Computed values

orthorhombic PdScZn(1 3 0) (Cmcm) was studied in the study of adsorption in HSE06 (starting from r2SCAN's structures), where its adsorption energy of CH3 by HSE06 equals 0.32 eV.